Compound; Symmetry; System; Method; Remark; Result
beta-H₂CoO₂; -; (0001) biaxial strain, ε = -1.5%; rev-vdW-DF2; -; "spin polarization ratio near the Fermi energy -99.88 %; highest spin moment of any atom 2.608 μ_B; strain-induced change in total energy 1.530 meV/atom; average of the two in-plane principal stresses (tension taken as positive) -2.499 GPa"
Ti2NbMoO8; Pm; -; PBEsol; -; spin polarization ratio near the Fermi energy 11.04 %
W₂VN₃; P6̄, hexagonal; -; optB88-vdW; doubtful; "spin polarization ratio near the Fermi energy 23.96 %; highest spin moment of any atom 0.478 μ_B"
Mn₆AlSi; Pm3̄, cubic; using the Mo₆AlSi cell parameters; PBE; -; "spin polarization ratio near the Fermi energy -27.63 %; highest spin moment of any atom 3.200 μ_B"
MnFeCo6; P4/mmm; +1.2% biaxial strain in the (100) plane; PBEsol; doubtful; spin polarization ratio near the Fermi energy -4.96 %
CaRuO₂Se; P4/mmm, tetragonal; under an applied pressure of 5 GPa; PBE; doubtful; "spin polarization ratio near the Fermi energy 16.41 %; highest spin moment of any atom 0.354 μ_B"
FeCoNi₂; Pmmm, orthorhombic; (001) biaxial strain, ε = -3%; PBEsol; -; "spin polarization ratio near the Fermi energy -64.02 %; highest spin moment of any atom 2.563 μ_B; average of the two in-plane principal stresses (tension taken as positive) -15.87 GPa"
Sr₂HfRuO₆; P4/mmm, tetragonal; -; r2SCAN; doubtful; spin polarization ratio near the Fermi energy -89.89 %
RePtNiGa; F4̄3m, cubic; using the MnPtNiGa cell parameters; PBE; doubtful; spin polarization ratio near the Fermi energy 12.07 %
Cs₂TlVF₆; Fm3̄m, cubic; -; PBEsol; -; "spin polarization ratio near the Fermi energy 100 %; highest spin moment of any atom 2.062 μ_B"
Li₂FeO₃; C2/m, monoclinic; (001) biaxial strain, ε = +2%; vdW-DF; doubtful: the average over energy may be far from the value at the Fermi level itself, and can even change the other way; spin polarization ratio near the Fermi energy -99.74 %
Hf2ZrV2S10; R3m; -; PBE; doubtful; spin polarization ratio near the Fermi energy 58.47 %